| Crystal | Space group | System | Method | Result |
|---|---|---|---|---|
| NaPF6 | P-31c | - | DFT-HSE06 | theoretical energy band gap 10.12 eV |
| Ca12Ni2Sn3 | I4/mmm | - | DFT-r2SCAN | average volume per atom 30.3 Å3/atom |
| Ti3Os2Cu4 | I4/mmm | - | DFT-PBE | formation energy from the elements -0.33 eV/atom |
| Li5Si2 | R-3m | - | DFT-PBE | D_calc 1.52 g/cm^3; energy relative to competing phases -4 meV/atom; atomization energy per atom 2.73 eV/atom; DOS(E_F) 0.15 per eV per atom |
| RuPd2 | P-3m1 | - | DFT-PBE | average volume per atom 14.8 Å3/atom |
| SmGa3Al | I-4m2 | - | DFT-r2SCAN | average volume per atom 19.4 Å3/atom |
| rhombohedral PbZrO3 | R3c | gap: HSE06, wavelength: 589, thickness: 500 | r2SCAN+rVV10 with independent particles and HSE06's gap, where absorption reaches 1 per μm | optical absorption edge taken at α = 1 μm⁻¹ 4.07 eV |
| Cu2MgO4 | C2/c | element: Li | DFT-r2SCAN | average Li insertion potential 3.47 V; Li intercalation capacity 121 mAh/g |
| Au12S3Br4 | Fmm2 | - | r2SCAN+rVV10 | formation energy from the elements -0.03 eV/atom |
| NaCo2O4H | P-3m1 | - | DFT-HSE06 | theoretical minimum direct band gap 4.19 eV |
| Cs2LiAcCl6 | Fm-3m | - | r2SCAN+rVV10 | net magnetization 0.00 μ_B/atom |
| Ni2Fe(CN)6 | P-31m | - | r2SCAN+rVV10 | formation energy from the elements 0.24 eV/atom |
| Na3Ca2WO6 | C2/m | - | r2SCAN+U | average volume per atom 12.7 Å3/atom |
| UPt2GaSi | P4/nmm | - | DFT-r2SCAN | D_calc 13.33 g/cm^3; energy relative to competing phases 99 meV/atom; atomization energy per atom 5.67 eV/atom; DOS(E_F) 0.57 per eV per atom |
| TiNb2Ni4Pt3 | Cm | - | DFT-PBE | net magnetization 0.00 μ_B/atom |
| CeCu2Ge2 | I4/mmm | - | DFT-PBE | formation energy from the elements -0.50 eV/atom |